DFT results

Crystal & Space group & Case & Theory & Remark & Defect formation energy [eV] \\
\hline
Cu$_2$Sb$_2$Se$_5$ & - & neutral antimony vacancy in a sheet, pure-element reservoirs, 36-atom supercell & vdW-DF & doubtful: it includes the strain energy of another functional's geometry & 0.64 \\
ordered GaAs$_{0.625}$Sb$_{0.375}$ & Pmm2, no. 25 & neutral arsenic vacancy (site 3 of 4), pure-element reservoirs, 32-atom supercell & r²SCAN-L & doubtful: it includes the strain energy of another functional's geometry & 3.26 \\
LiH$_3$Se$_2$O$_6$ & Pc, no. 7 & neutral oxygen vacancy (site 3 of 6), pure-element reservoirs, 48-atom supercell & HSE & - & 2.07 \\
CaMg$_5$Y$_4$ & P4/mmm, no. 123 & neutral yttrium vacancy (8-fold site), pure-element reservoirs, 40-atom supercell & MS-PBEl & doubtful: it includes the strain energy of another functional's geometry & 1.88 \\
Pb5HgTe6 & C2/m & neutral Te vacancy (site 2 of 2), 36-atom cell, from the pure elements & DFT-LDA & doubtful: it includes the strain energy of another functional's geometry & 1.82 \\
Ru$_2$Rh$_9$Pt & P4/mmm, no. 123 & neutral rhodium vacancy (site 1 of 4), pure-element reservoirs, 48-atom supercell & PET-OMat-S (machine-learned potential) & - & 1.71 \\
Y$_3$CoAl$_3$Si$_2$ & P31m, no. 157 & neutral cobalt-on-silicon antisite defect, pure-element reservoirs, 27-atom supercell & r²SCAN & - & 1.73 \\
TlBi$_2$Cl$_7$ & P$\bar{1}$, no. 2 & neutral chlorine vacancy (site 5 of 7), pure-element reservoirs, 40-atom supercell & DFT-LDA & doubtful: it includes the strain energy of another functional's geometry & 3.45 \\